At the r²SCAN ΔSCF on r²SCAN+rVV10 geometries level, an Al atom (in C6H14AlO2; bonded to 2 O, and to 3 O of the surface) of the adsorbed product of the step O-H* + Al(OiPr)3 → O-Al(OiPr)2* + iPrOH on hydroxylated α-Al2O3(0001), with 15.3 bridging OH per nm² (coverage 0.73 per nm²) (remark: its lab check passed, but had no case like this; its calibration, in a metal, may not carry over; the product may have lower forms) shows a core-level Al 2p3/2 binding energy (from the vacuum level of the adsorbate-free surface, calibrated to one measured line) of 77.89 eV.
At the r²SCAN ΔSCF on r²SCAN+rVV10 geometries level, a surface Al atom (bonded to 6 Al, and to C of the adsorbate; 0.6 Å above the adsorbate-free surface's top heavy atom) beside the adsorbed product of the step AlMe3 → AlMe2* + Me* on bare Al(111) (coverage 0.91 per nm²) (remark: its lab check passed, but had no case like this; the product may have lower forms) shows a core-level Al 2p3/2 binding energy (from the Fermi level, calibrated to one measured line) of 72.57 eV, a core-level Al 2p3/2 binding-energy shift (relative to the substrate's own line) of -0.08 eV, an initial-state part of the Al 2p3/2 shift (relative to the substrate's own line) of -0.17 eV and a final-state (screening) part of the Al 2p3/2 shift (relative to the substrate's own line) of 0.09 eV.